First-principles data

| Formula | System | Functional | Remark | Result |
|---|---|---|---|---|
| amorphous Hf2Si2O5N2 | reaction Si-N + HF → Si-F + H-N of one molecule with one Si-N bond, at one 1.68 Å bond picked as typical, with the attacked Si bonded to 3 O and 1 N, and the leaving N to 2 Si and 1 Hf at angles of 117° and 121° to the bond | r2SCAN on r2SCAN+rVV10 geometries | the same calculation in r2SCAN+rVV10 missed its lab check on reaction energies; a learned potential made the glass; other bonds change too; the search is unsure in glasses with a metal; the molecule splits at another bond first | Δ_rE relative to the infinitely separated molecule and glass, negative if exoergic -0.49 eV |
| reaction N2H4* → 2 NH2* on Mo(110) precovered with 1.1 PhEt per nm² | 1.75 nm² cell, PhEt: ethylbenzene | rev-vdW-DF2 | not checked against measurements | reaction energy at infinite separation of the adsorbed species -2.74 eV |
| amorphous Al2O3 with 7.2 OH/nm² | reaction [C2H5O]* + Mo(cht)(CO)3 → [C2H5O]Mo(cht)(CO)2* + CO (Mo(cht)(CO)3 = tricarbonyl(cycloheptatriene)molybdenum) at a full inhibitor layer of ethanol (bound by EtOH + OH* → C2H5O* + H2O; 5.4 per nm²), less one molecule per cell,, 1.11 nm² periodic slab model | r2SCAN+rVV10 | not checked against measurements; one patch of a glass that a learned potential made; the slab has a lower form | energy of the adsorbed products relative to the separated reactants 0.27 eV; ΔE_rxn (separated reactants → separated products) 0.29 eV |
| reaction Ru(acac)(CO)2* → Ru(acac)(CO)* + CO* on Ru(0001) | acac: acetylacetonate | r2SCAN+rVV10//rev-vdW-DF2 | this method puts whole depositions too far uphill | reaction energy at infinite separation of the adsorbed species 0.18 eV |
| elementary step Ti(CH3)(NH3)Cl3* → Ti(CH3)Cl3* + NH3* on TiN(100) with mixed N/Ti termination | - | rev-vdW-DF2 | this method puts whole depositions too far uphill | reaction energy at infinite separation of the adsorbed species -0.01 eV |
| Si(001)-(2×1) with its surface layer replaced by Ge, otherwise H-covered | reaction SiHCl* → Si* + HCl(g) (elimination from an adsorbed fragment; the group's Cl leaves with one of its own H atoms) bridging neighbouring atoms of two dimers in one row (Ge and Ge), 2.36 nm² simulation cell | r2SCAN+rVV10 | not checked against measurements | ΔE_rxn (separated products) 2.07 eV; ΔE_rxn (adsorbed products, before desorption) 1.87 eV; energy required to desorb the gaseous product 0.19 eV |
| the reaction BH2OH* → BH2* + OH* on W(110) | - | optB88-vdW//rev-vdW-DF2 | not checked against measurements | reaction energy at infinite separation of the adsorbed species -0.17 eV |
| amorphous SiO2 with 4.1 OH per nm² | reaction [C6H5O3P]H* + MoCl5 → [C6H5O3P]MoCl4* + HCl at a full inhibitor layer of phenylphosphonic acid (bound by PhPO3H2 + OH* → PC6H6O3* + H2O; 3.4 per nm²), 1.45 nm² cell | HSE06-D3(BJ)//r2SCAN+rVV10 | not checked against measurements; a chelated product may be lower; one patch of a glass that a learned potential made; the slab has a lower form | ΔE_rxn (separated reactants → separated products) 0.75 eV |